Calculated properties

Within DFT (PBE), monoclinic YSc4AlIn2N8 (Pm) (remark: doubtful: it includes the strain energy of another functional's geometry) is found to have an alloy formation enthalpy from the Pm parent compounds YSc4In3N8 and YSc4Al3N8 of 11.88 meV/atom.